Simulation summary

We ran PET-OMat-S (machine-learned potential) on Ru2Rh3Co3 (P3m1) (+3% biaxial strain in the (0001) plane) and found that its elastic strain energy is 29.97 meV/atom and its average in-plane stress (σxx + σyy)/2 (tensile > 0) is 11.61 GPa.
When Al3PAs2 (P3m1) is calculated with PBE, the mean atomic volume is 22.6 Å³/atom.
When Zn5Hg3S8 (Pm) (+3% axial strain along [010] at fixed cross-section) is calculated with PBE, the effective mass of electrons is 0.13 m₀.
When AlKSiO4 (P31c) (-3% biaxial (0001) strain at constant perpendicular cell length) is calculated with PET-OMat-S (machine-learned potential), the elastic strain energy is 11.58 meV/atom and the average in-plane stress (σxx + σyy)/2 (tensile > 0) is -4.430 GPa.
When Ni4AgCuSn2 (Pm) (+1.5% shear strain between [001] and [010]) is calculated with PBEsol, the nearest-neighbor distance averaged over all atoms is 2.568 Å, the shortest center-to-vertex distance in the Sn coordination polyhedron is 2.574 Å and the longest Sn–neighbour distance in the first coordination sphere is 2.794 Å.
When AlInO3 (C2/m) (cell parameters taken from GaAlO3) is calculated with WC, the calculated smallest direct gap is 3.424 eV.
When Mg2Mn6CN (P4/mmm) is calculated with PET-OMat-S (machine-learned potential), the frequency of the lowest Γ-point optical mode (negative values denote imaginary frequencies) is 106.6 1/cm.
When MoWNb2S8 (Pmm2) is calculated with GFN1-xTB (tight binding) (remark: doubtful: this method may have relaxed the cell to another structure than the given one; without LO-TO splitting), the highest-frequency Γ mode without LO–TO splitting is 395 1/cm.
We ran HSE06 on Ga2In3P3As2 (Imm2) and found that its calculated smallest direct gap is 1.223 eV.
We ran r2SCAN on AuLiCl2 (R-3m) and found that its effective mass of electrons is 0.38 m₀.
We ran SevenNet-0 (machine-learned potential) on SnNiPd2 (Pmmn) and found that its mean atomic volume is 15.5 Å³/atom.
When SrNi3V4O12 (P-1) is calculated with PBE+U, the heat of formation is -2.16 eV atom⁻¹.
We ran PET-MAD-S 1.6+D3(BJ) (machine-learned potential) on Mo2S3Te (Imm2) (-0.8% uniaxial strain along [100]) and found that its mean atomic volume is 19.8 Å³/atom.
When Sc4In3YN8 (Pm) (+1.6% biaxial strain in the (001) plane, other dimensions held) is calculated with r2SCAN, the nearest-neighbor distance averaged over all atoms is 2.300 Å, the shortest center-to-vertex distance in the In coordination polyhedron is 2.293 Å and the longest In–neighbour distance in the first coordination sphere is 2.405 Å.
When InMo3Te3 (P63/m) is calculated with PET-OMAD-S (machine-learned potential), the mean atomic volume is 24.7 Å³/atom.
When Al2PAs (R3m) (-1% equibiaxial strain in (0001)) is calculated with r2SCAN+D3(BJ), the elastic strain energy is 2.657 meV/atom and the average in-plane stress (σxx + σyy)/2 (tensile > 0) is -1.963 GPa.